Calculated properties

- In5Cl9 [No. 167], at 6 GPa: PBEsol change in volume -17.14 %
- GeSi3O8 [No. 150], P321 order with 50% unlike pairs: PBEsol energy relative to the P3 order 0.045 meV/atom